At the r2SCAN ΔSCF level, a random atom in In2O3 in the amorphous phase (defectless) (remark: not checked against measurements; a learned potential made the glass) shows an average In 3d chemical shift from the mean indium binding energy in the defect-free film (14 sites) of 0.01 eV, a shift in In 3d core-electron binding energy (ΔCEBE) from the In average of the film without defects, minimum of 14 sites of -0.31 eV, a maximum ΔE_B(In 3d) over 14 sites, referenced to the mean for In in the defect-free film of 0.35 eV, a 1σ spread of the In 3d core-level binding-energy shift over 14 sites of 0.18 eV, an average O 1s chemical shift from the mean oxygen binding energy in the defect-free film (56 sites) of 0.02 eV and a shift in O 1s core-electron binding energy (ΔCEBE) from the O average of the film without defects, minimum of 56 sites of -0.59 eV.
At the PBEsol on HSE06 geometries level, a substitutional Sn dopant next to interstitial Cr (Sn_Si–Cr_i) in Si (charge +1, spin 5/2, about C2v symmetry, nucleus: Si with 4 Si at 2.32 to 2.36 Å, 4.83 Å from the atom with the most spin, mean of 2 alike) (remark: the isotropic part lacks core polarization) shows a Si-29 contact hyperfine constant of -4.28 MHz and a ²⁹Si anisotropic HFCC A_aniso (A∥ = A_iso + 2A_aniso) of -0.52 MHz.
At the DFT-r2SCAN level, a Zn atom (bonded to 6 O; 3.92 Å from the defect) at an O vacancy with one H 2.5 Å away (charge -1; as H on metal; the missing O was bonded to 2 Ga and 2 Zn; the metals nearest to the vacant site are Zn at 1.6 Å, Ga at 2.1 Å, Ga at 2.2 Å, Zn at 2.4 Å and Ga at 3.6 Å) in amorphous Ga-Zn oxide (Ga:Zn = 2:1) (remark: such values missed their lab check; a learned potential made the glass; metals trap two of the electrons) shows a ⁶⁷Zn quadrupolar coupling constant C_Q of 6.1 MHz and an electric-field-gradient (EFG) asymmetry η of 0.71.
According to r2SCAN ΔSCF on r2SCAN+rVV10 geometries, a Ru atom (in HORu; bonded to O, and to O of the surface) of the adsorbed product of the step O-Ru(C5H5)* + H2O + H2O → O-Ru(OH)* + CpH + H2O (earlier: RuCp2 binds at O-H and loses Cp as CpH) on α-cristobalite SiO2(101) slab with single (Q3) silanols at a coverage of 4.9 nm⁻² (adsorbed at a surface density of 0.61 × 10¹⁴ per cm²) (remark: not checked against measurements; the product may have lower forms; about the mean of a spin-split line; functionals disagree widely; less sure for a transition metal in a compound) has an initial-state part of the Ru 3d5/2 shift (relative to Ru bonded to 10 C in gaseous RuCp2) of 2.19 eV.
According to LAK on r2SCAN geometries, a Zn atom (bonded to 4 O at 1.97 to 2.06 Å) in amorphous 4:1:1 indium-gallium-zinc oxide (quenched sample no. 6, free of defects) (remark: such values missed their lab check; a learned potential made the glass) has a ⁶⁷Zn quadrupolar coupling constant C_Q of 16.9 MHz.
According to DFT-PBEsol, Ba-alloyed SrTiO3 perovskite with 4 Ba on the Sr sublattice per 8 formula units (one quasi-random cell, (110) film at -2% biaxial strain, space group Ama2, pseudocubic axes a ≤ b) (remark: the same calculation in PBEsol on the r2SCAN+rVV10 structure missed its lab check; for one orientation of the dopants) has an ε_∞ along a of 6.07, an ion-clamped dielectric constant along b of 6.07 and an ε_∞ along c of 6.38.
According to HISS, O-site Te (TeO) in ZnO (spin state with total moment 1 μB for defect charge +1 and 0 μB for defect charge 0) (remark: such barriers missed their lab check, and real ones can be far lower) has a classical electron trapping barrier from configuration-coordinate potential energy curves, defect charge +1 before capture of 0.78 eV, an electron capture barrier from Marcus theory (initial charge state +1) of 0.75 eV and a ΔE_b for h⁺ capture (Marcus), initial charge state 0 of 0.12 eV.
At the optB88-vdW//rev-vdW-DF2 level, the reaction NH3* → NH2* + H* on Ru(0001) precovered with 9.8 CO per nm² (1.02 nm² cell) (remark: the same calculation in rev-vdW-DF2 missed its lab check on clean surfaces' barriers; any barrier to entering the layer is left out) shows a transition-state level on the energy profile, with the gas-phase reactant as zero of 0.06 eV.
According to r2SCAN with semicore states, an O atom (bonded to 3 In and 1 Ga at 1.91 to 2.52 Å) in amorphous In-Ga mixed oxide with a molar In-to-Ga ratio of 2:1 (quenched sample no. 4, free of defects) (remark: such values missed their lab check; a learned potential made the glass; the sign means little, as η is near 1) has a NQCC C_Q for ¹⁷O of -3.02 MHz.
According to DFT-r2SCAN, a Ga atom (bonded to 5 O; 2.34 Å from the defect) at interstitial H (charge +1; as a hydroxyl; nearest metals Ga at 2.3 Å, Ga at 2.4 Å, In at 2.5 Å, Ga at 3.0 Å and In at 3.0 Å) in amorphous In-Ga mixed oxide with a molar In-to-Ga ratio of 1:2 (remark: not checked against measurements; a learned potential made the glass; without the cell's charged background, about 0.2 eV higher per unit of positive charge; with the core hole its sign may differ) has a ΔE_B(Ga 1s, initial state) with respect to the pristine-film Ga average of -0.09 eV and a Ga 1s binding energy shift in the initial-state approximation, relative to the same atom without the defect of 0.23 eV.
According to detailed balance with unit sticking on optB88-vdW//rev-vdW-DF2, Al(iPr-amd)(CH3)2 adsorbed on Al/Cu-terminated η2-CuAl(001) (axes b < c < a) (iPr-amd: N,N'-diisopropylacetamidinate) (remark: the same calculation in rev-vdW-DF2 missed its lab check on binding energies) has a base-10 logarithm of the desorption rate constant in s⁻¹ at 200 °C of 6.4, a base-10 logarithm of the desorption rate constant in s⁻¹ at 300 °C of 9.1 and a base-10 logarithm of the desorption rate constant in s⁻¹ at 400 °C of 11.0.
According to r2SCAN with semicore states, an O atom (bonded to 4 Zn at 1.95 to 2.07 Å) in amorphous In-Zn mixed oxide with a molar In-to-Zn ratio of 1:5 (quenched sample no. 5, free of defects) (remark: such values missed their lab check; a learned potential made the glass) has a NQCC C_Q for ¹⁷O of 0.94 MHz.
At the PBEsol ΔSCF on r2SCAN+rVV10 geometries level, a surface N atom (bonded to 2 Si, and to Si of the adsorbate; 0.2 Å below the adsorbate-free surface's top heavy atom) beside intact adsorbed SiH2(NHtBu)2 on bare β-Si3N4(0001) (coverage 0.67 per nm²) (remark: its lab check passed, but had no case like this; the surface is metastable, as it has a lower form; partly dissociated, with a bond stretched by over 18%; at best metastable, as a reacted form is lower) shows a N 1s core-level binding energy (CLBE, from the surface's pre-adsorption vacuum level, aligned to one measured peak) of 403.06 eV and a N 1s chemical shift referenced to the substrate's own N 1s line of 0.25 eV.
According to HSE06 ΔSCF on r2SCAN+rVV10 geometries, a C atom (in CH3; bonded to 3 H, and to Ga of the surface; one of 2 alike) of reacted AlMe3 (split into CH3Al (on Ga and N) and 2 × CH3 (on Ga)) on clean (10-10)-oriented GaN surface (adsorbed at a surface density of 1.01 × 10¹⁴ per cm²) (remark: its lab check passed, but had no case like this; other products may be lower) has a C 1s core-level binding energy (CLBE, from the surface's pre-adsorption vacuum level, aligned to one measured peak) of 288.35 eV.
At the RPBE//rev-vdW-DF2 level, the decomposition of AlI* to Al* and I* on the (110) surface of CoAl, Al/Co-terminated and precovered with 6.6 O per nm² (simulation cell of 0.91 nm² in the surface plane) (remark: the clean surface's value is doubtful) shows a difference in gas-referenced transition-state energy between the covered and clean surfaces (covered − clean) of -0.36 eV.
According to DFT-PBEsol, Ar migration by the interstitial mechanism in zinc-blende InP (F-43m) (path: the lowest for long-range travel, charge 0) (remark: a rival form or path lies close; the same calculation in r2SCAN missed its lab check) has a lowest eigenvalue of the saddle-point elastic dipole tensor relative to the orientation-averaged ground state (positive for lattice expansion) of -0.9 eV, a middle eigenvalue of ΔP = P_saddle − ⟨P_ground state⟩, with ⟨ ⟩ the average over orientations (positive for lattice expansion) of -0.4 eV and a largest eigenvalue of ΔP_ij = P_ij(saddle) − ⟨P_ij(ground state)⟩ averaged over orientations (positive for lattice expansion) of 8.0 eV.